[HSE06 hybrid DFT] lanthanum palladium silicide (LaPdSi) in P63/mmc, (11-20) surface plane, 4.2 Å slab (remark: doubtful: it includes the strain energy of another functional's geometry): E_surf = 1.31 J/m^2
[SevenNet-l3i5 (machine-learned potential)] Pb2SnSTe2(11-20) surface in P-3m1, 4.4 Å slab: E_surf = 0.15 J/m^2
[MACE-MPA-0 (machine-learned potential)] Ta3W2Mo intermetallic in P2/m, (100) surface plane, 5.6 Å slab: E_surf = 3.44 J/m^2
[BEEF-vdW] Sc6Ge2PTe3 in C2/m, (010) surface, 17.7 Å film (remark: doubtful: it includes the strain energy of another functional's geometry): E_surf = 1.14 J/m^2
[r2SCAN+D3(BJ)-ATM] NbSiC2(100) surface in Pmn21, 6.3 Å slab: E_surf = 2.17 J/m^2
[PBEsol+D3] CsO2Cl in Cmcm, (100) surface, 9.7 Å film (remark: doubtful: it includes the strain energy of another functional's geometry): E_surf = 0.37 J/m^2
[PET-OMAD-S (machine-learned potential)] Ti2Mo intermetallic in I4/mmm, (001) surface plane, 18.9 Å slab: E_surf = 1.41 J/m^2
[DFT (PBEsol)] Ag3Zn3In in P63/m, (0001) surface, 4.6 Å film: E_surf = 0.82 J/m^2
[MACE-MPA-0 (machine-learned potential)] Cd5S2SeTe2 in Cm, (010) surface, 4.3 Å film: E_surf = 0.18 J/m^2
[DFT (PBEsol)] Fe4Co3 in I4/mmm, (100) surface, 4.2 Å film: E_surf = 3.07 J/m^2
[r2SCAN+rVV10] MgLaPd2Al intermetallic in P4/nmm, (100) surface plane, 6.4 Å slab: E_surf = 1.30 J/m^2
[r2SCAN+SOC] TiAg4 intermetallic in I4/m, (100) surface plane, 6.4 Å slab (remark: doubtful: it includes the strain energy of another functional's geometry): E_surf = 1.64 J/m^2
[r2SCAN meta-GGA] ScGe2 (scandium digermanide) in Cmcm, (001) surface plane, 7.6 Å slab: E_surf = 1.15 J/m^2
[DFT (PBEsol)] Y3PdAg2 intermetallic in P-3m1, (11-20) surface plane, 7.5 Å slab: E_surf = 1.12 J/m^2
[r2SCAN meta-GGA] NaNiO2 in Pmmn, (100) surface, 11.2 Å film (remark: doubtful: the cells may be in different spin or electronic states, so their differences needn't come from the stated change): E_surf = 1.79 J/m^2
[PBEsol+D3(BJ)] magnesium copper indium sulfide (Mg2CuInS4) in I-42m, (100) surface plane, 11.2 Å slab (remark: doubtful: it includes the strain energy of another functional's geometry): E_surf = 1.46 J/m^2